DFT results

When VTi₂SiC₄ (P3m1) is calculated with OFR2, the volume is 11.9 Å³ per atom.
We ran HSE06 hybrid DFT on Ti₂RhPtGa₂ (P-6m2) and found that its volume is 14.8 Å³ per atom.
We ran BEEF-vdW on Sr2MoWO6 (P-1) and found that its volume is 13.1 Å³ per atom.
We ran PET-OMAD-S (machine-learned potential) on SrCaRu2Ge2 (P4mm) and found that its volume is 21.3 Å³ per atom.